{"compound": "a-HfO2 (6.7 OH/nm²)", "system": "reaction GeCl4 → GeCl3* + Cl*, 1.19 nm² supercell", "method": "rev-vdW-DF2//r2SCAN+rVV10", "remark": "not checked against measurements; one patch of a glass that a learned potential made", "E(adsorbed products) − E(separated reactants) [eV]": -1.10}